Simulation summary

r2SCAN, without spin-orbit coupling, at 300 K run on Ge4CO6 [F-43m] finished: DOS effective mass of electrons mde = 0.38 m_e, hole DOS mass = 16.19 m_e
r2SCAN meta-GGA run on Ca3Al2Ge3O12 [I41/acd] finished: DOS effective mass of electrons mde = 0.43 m_e, hole DOS mass = 6.39 m_e, closest approach in energy of the next band to the lowest conduction band in the vicinity of the CBM = 1.27 eV, electron effective mass in the lightest direction = 0.43 m_e, electron effective mass in the heaviest direction = 0.44 m_e, energy separation between the CBM and the opposite-spin conduction band edge = 0.00 eV
r2SCAN meta-GGA run on K2SnSi3O9·H2O [P212121] finished: DOS effective mass of electrons mde = 0.51 m_e, hole DOS mass = 10.97 m_e, closest approach in energy of the next band to the lowest conduction band in the vicinity of the CBM = 0.79 eV, electron effective mass in the lightest direction = 0.47 m_e, electron effective mass in the heaviest direction = 0.57 m_e, energy separation between the CBM and the opposite-spin conduction band edge = 0.00 eV
a calculation of effective masses (r2SCAN on HSE06's structure, without spin-orbit coupling) run on LiAg2PO4 [Pmn21] finished: DOS effective mass of electrons mde = 0.50 m_e, hole DOS mass = 5.47 m_e, direction-averaged hole mass = 3.12 m_e, closest approach in energy of the next band to the lowest conduction band in the vicinity of the CBM = 3.03 eV, electron effective mass in the lightest direction = 0.42 m_e, electron effective mass in the heaviest direction = 0.56 m_e
r2SCAN meta-GGA run on BaCd3Sn4P8 [P-4] finished: DOS effective mass of electrons mde = 0.09 m_e, hole DOS mass = 9.01 m_e, closest approach in energy of the next band to the lowest conduction band in the vicinity of the CBM = 0.88 eV, electron effective mass in the lightest direction = 0.09 m_e, electron effective mass in the heaviest direction = 0.10 m_e, energy separation between the CBM and the opposite-spin conduction band edge = 0.00 eV
r2SCAN meta-GGA run on Ag2CdGeS4 [Pmn21] finished: DOS effective mass of electrons mde = 0.17 m_e, hole DOS mass = 1.28 m_e, closest approach in energy of the next band to the lowest conduction band in the vicinity of the CBM = 1.11 eV, electron effective mass in the lightest direction = 0.18 m_e, electron effective mass in the heaviest direction = 0.19 m_e, energy separation between the CBM and the opposite-spin conduction band edge = 0.00 eV
r2SCAN+rVV10, without spin-orbit coupling, at 300 K run on TlYTe4 [P4/nbm] finished: DOS effective mass of electrons mde = 1.09 m_e, hole DOS mass = 1.05 m_e
r2SCAN, without spin-orbit coupling, at 300 K run on SrSe2 [P63/mmc] finished: DOS effective mass of electrons mde = 0.70 m_e, hole DOS mass = 3.39 m_e
r2SCAN+rVV10 run on Zn2InOF5 [Cmmm] finished: DOS effective mass of electrons mde = 0.39 m_e, hole DOS mass = 4.32 m_e, closest approach in energy of the next band to the lowest conduction band in the vicinity of the CBM = 2.24 eV, electron effective mass in the lightest direction = 0.38 m_e, electron effective mass in the heaviest direction = 0.42 m_e, energy separation between the CBM and the opposite-spin conduction band edge = 0.00 eV
r2SCAN meta-GGA run on ordered Ba0.8Sr0.2O [I4/m] finished: DOS effective mass of electrons mde = 1.10 m_e, hole DOS mass = 2.43 m_e, closest approach in energy of the next band to the lowest conduction band in the vicinity of the CBM = 0.61 eV, electron effective mass in the lightest direction = 0.51 m_e, electron effective mass in the heaviest direction = 0.57 m_e, energy separation between the CBM and the opposite-spin conduction band edge = 0.00 eV
a calculation of effective masses (r2SCAN on HSE06's structure, without spin-orbit coupling) run on Bi2(SeO3)2(SeO4) [C2/c] finished: DOS effective mass of electrons mde = 2.91 m_e, hole DOS mass = 9.49 m_e, direction-averaged hole mass = 8.75 m_e, closest approach in energy of the next band to the lowest conduction band in the vicinity of the CBM = 0.09 eV, electron effective mass in the lightest direction = 0.63 m_e, electron effective mass in the heaviest direction = 10.87 m_e
r2SCAN+rVV10 run on Hg6CdAs4Br6 [Pa-3] finished: DOS effective mass of electrons mde = 5.10 m_e, hole DOS mass = 5.77 m_e, closest approach in energy of the next band to the lowest conduction band in the vicinity of the CBM = 0.00 eV, electron effective mass in the lightest direction = 1.66 m_e, electron effective mass in the heaviest direction = 1.66 m_e, energy separation between the CBM and the opposite-spin conduction band edge = 0.00 eV
r2SCAN meta-GGA run on SnTe3O8 [Ia-3] finished: DOS effective mass of electrons mde = 0.87 m_e, hole DOS mass = 19.54 m_e, closest approach in energy of the next band to the lowest conduction band in the vicinity of the CBM = 0.26 eV, electron effective mass in the lightest direction = 0.91 m_e, electron effective mass in the heaviest direction = 0.91 m_e, energy separation between the CBM and the opposite-spin conduction band edge = 0.00 eV
r2SCAN+rVV10, without spin-orbit coupling, at 300 K run on BiScO3 [R3c] finished: DOS effective mass of electrons mde = 1.50 m_e, hole DOS mass = 11.19 m_e
r2SCAN+rVV10 run on Bi2HfO4S [P4/mmm] finished: DOS effective mass of electrons mde = 0.21 m_e, hole DOS mass = 1.12 m_e, closest approach in energy of the next band to the lowest conduction band in the vicinity of the CBM = 2.14 eV, electron effective mass in the lightest direction = 0.21 m_e, electron effective mass in the heaviest direction = 0.24 m_e, energy separation between the CBM and the opposite-spin conduction band edge = 0.00 eV
r2SCAN+rVV10, without spin-orbit coupling, at 300 K run on ScGeS3 [P-31m] finished: DOS effective mass of electrons mde = 2.26 m_e, hole DOS mass = 4.78 m_e
r2SCAN+rVV10, without spin-orbit coupling, at 300 K run on ScIn5Se3S6 [P63cm] finished: DOS effective mass of electrons mde = 1.68 m_e, hole DOS mass = 2.61 m_e
r2SCAN meta-GGA run on ordered In0.5Al1.5O3 [Pna21] finished: DOS effective mass of electrons mde = 0.37 m_e, hole DOS mass = 12.90 m_e, closest approach in energy of the next band to the lowest conduction band in the vicinity of the CBM = 1.70 eV, electron effective mass in the lightest direction = 0.37 m_e, electron effective mass in the heaviest direction = 0.39 m_e, energy separation between the CBM and the opposite-spin conduction band edge = 0.00 eV
r2SCAN+rVV10, without spin-orbit coupling, at 300 K run on RhSiSe [P21/c] finished: DOS effective mass of electrons mde = 1.41 m_e, hole DOS mass = 1.12 m_e
a calculation of effective masses (r2SCAN on HSE06's structure, without spin-orbit coupling) run on rutile HfO2 [P42/mnm] finished: DOS effective mass of electrons mde = 0.88 m_e, hole DOS mass = 2.06 m_e, direction-averaged hole mass = 2.06 m_e, closest approach in energy of the next band to the lowest conduction band in the vicinity of the CBM = 0.10 eV, electron effective mass in the lightest direction = 0.66 m_e, electron effective mass in the heaviest direction = 1.10 m_e
a calculation of effective masses (r2SCAN on HSE06's structure, without spin-orbit coupling) run on Zn2BeSe2Br2 [P-4m2] finished: DOS effective mass of electrons mde = 0.25 m_e, hole DOS mass = 3.31 m_e, direction-averaged hole mass = 1.15 m_e, closest approach in energy of the next band to the lowest conduction band in the vicinity of the CBM = 0.80 eV, electron effective mass in the lightest direction = 0.25 m_e, electron effective mass in the heaviest direction = 0.29 m_e
r2SCAN meta-GGA run on MgZnSi2As4 [I-4] finished: DOS effective mass of electrons mde = 0.43 m_e, hole DOS mass = 0.43 m_e, closest approach in energy of the next band to the lowest conduction band in the vicinity of the CBM = 0.12 eV, electron effective mass in the lightest direction = 0.31 m_e, electron effective mass in the heaviest direction = 0.63 m_e, energy separation between the CBM and the opposite-spin conduction band edge = 0.00 eV
r2SCAN+rVV10 run on ZnInOF3 [Amm2] finished: DOS effective mass of electrons mde = 0.37 m_e, hole DOS mass = 8.90 m_e, electron effective mass in the lightest direction = 0.34 m_e, electron effective mass in the heaviest direction = 0.41 m_e, energy separation between the CBM and the opposite-spin conduction band edge = 0.00 eV, minimum splitting between the top two valence bands near the VBM = 0.15 eV
r2SCAN meta-GGA run on Na2BaAgCd2P3 [C2221] finished: DOS effective mass of electrons mde = 0.12 m_e, hole DOS mass = 0.42 m_e, closest approach in energy of the next band to the lowest conduction band in the vicinity of the CBM = 0.65 eV, electron effective mass in the lightest direction = 0.08 m_e, electron effective mass in the heaviest direction = 0.29 m_e, energy separation between the CBM and the opposite-spin conduction band edge = 0.00 eV